Q: What does r2SCAN give for L12 Pt₃Lu in Pm3̄m?
A: The elastic shear modulus is 86 GPa and the E is 226 GPa.

Task: estimate the HSE06 fit to orders, Monte Carlo result for NaFe3O5 in Pnnm (remark: classical, and 487 K with the quantum factor).
Answer: T_N (HSE06, fit to magnetic configurations) 348 K

Task: estimate the r2SCAN+rVV10 result for the (150) InZnAgTe₃ surface in C222₁.
Answer: surface energy σ 0.47 J m⁻²

Q: What does AFQMC on cohesion (with the RPA's size correction) give for MgHgTe2 in R3m?
A: The auxiliary-field QMC cohesive energy E_coh is 2.37 eV/atom and the relative correlation contribution to the cohesive energy is 45.8 %.

Q: What does r2SCAN give for the (101̄0) Mn₃Ti₂Ge surface in P6₃/mmc?
A: The surface energy σ is 1.85 J m⁻².

Q: What does r2SCAN give for Fe3Pb2 in R-3m?
A: The magnetic moment per atom is 1.56 μB per atom.

Task: estimate the r2SCAN result for Sr₂BaSb₂O₈ in R3̄m.
Answer: magnetic moment per atom 0.00 μB per atom

Task: estimate the r2SCAN result for Rh₂Cr₂C in R3̄m.
Answer: formation enthalpy -0.03 eV/atom

Task: estimate the r2SCAN result for the (213) surface of RbIn4 in I4/mmm (remark: perhaps lowered by a distortion).
Answer: surface energy σ 0.49 J m⁻²

Q: What does r2SCAN+rVV10 give for the (01-1) surface of Ba3Nb2O2(PO4)4 in P-1 (remark: perhaps lowered by a distortion)?
A: The surface energy σ is 0.55 J m⁻².

Task: estimate the HSE06 result for KRbSiO₃ in C2/m.
Answer: calculated electronic band gap 5.77 eV

Task: estimate the r2SCAN result for the (101̄0) RuTc surface in P6̄m2.
Answer: surface energy σ 2.96 J m⁻²